| Formula | Symmetry | Case | experiment | Method | Result |
|---|---|---|---|---|---|
| TaNbC2 (10-10) | P63/mmc, #194 | - | - | r2SCAN | surface energy 2.49 J/m2 |
| ScTaO4 | Cmmm | - | - | r2SCAN+U | magnetic moment 0.00 μB/atom |
| ZnCr2N3 | Immm | - | - | r2SCAN | bulk modulus 234 GPa |
| BaY2ZnTe5 | I4/mcm, #140 | - | - | r2SCAN | magnetic moment 0.00 μB/atom |
| Mg3In2GaAs3Se3 | Pm, #6 | - | - | r2SCAN | volume 26.5 Å³/atom |
| gallium antimonate (GaSbO4) | I41md, #109 | temperature: 300 | - | HSE06 | lattice thermal conductivity in its best direction at 300 K by the Boltzmann equation in HSE06 28.60 W/(m K); mean lattice thermal conductivity with one isotope of each element at 300 K by the Boltzmann equation in HSE06 25.72 W/(m K); share of the heat-carrying phonons' scattering that is by four-phonon collisions at 300 K by the Boltzmann equation in HSE06 3.0 %; free path beyond which half of the heat is carried at 300 K by the Boltzmann equation in HSE06 66.6 nm; lattice thermal conductivity along a at 300 K by the Boltzmann equation in HSE06 23.90 W/(m K); lattice thermal conductivity along b at 300 K by the Boltzmann equation in HSE06 23.90 W/(m K) |
| Ba7Th(BO3)6 | R-3, #148 | - | - | HSE06 | calculated least direct gap 6.02 eV; calculated band gap with spin-orbit coupling 5.92 eV |
| Na6Bi2Mg2HgCdO12 | P2 | temperature: 300 | - | r2SCAN | lattice thermal conductivity along c at 300 K by the Boltzmann equation in r2SCAN 2.10 W/(m K) |
| Y2ZnAs4 (113) | P-4m2, #115 | - | - | PBEsol | surface energy 0.94 J/m2 |
| cotunnite-type ZrO2 | Pnma | - | ZrO2 (phase not stated): band gap 5.8 eV (indirect) | G0W0 from r2SCAN | calculated band gap by G0W0 to which the spectrum is moved 4.67 eV; calculated band gap by G0W0 4.67 eV |
| Nd2SmGa5O12 | I41/acd | - | - | r2SCAN | density 6.65 g/cm³; energy above competing phases 0 meV/atom |
| In3SnO6 | Ibca, #73 | - | - | r2SCAN | density 6.93 g/cm³; energy above competing phases 87 meV/atom; cohesive energy 4.47 eV/atom; states at Fermi level 0.09 per eV per atom |
| anatase TiO2 | I41/amd | - | - | r2SCANh | magnetic moment 0.00 μB/atom |
| CaHgTi2O6 | Pmc21, #26 | - | - | r2SCAN with the gap of HSE06, with independent particles | film's extinction coefficient k at 633 nm 0.00; film's refractive index n at 633 nm 2.42 |
| copper antimony ditelluride (CuSbTe2) | P3m1, #156 | - | - | r2SCAN | bulk modulus 54 GPa |
| NaBi2CuTe4 | R3m, #160 | - | - | r2SCANh | calculated least direct gap 1.13 eV; density 6.73 g/cm³; energy above competing phases 34 meV/atom |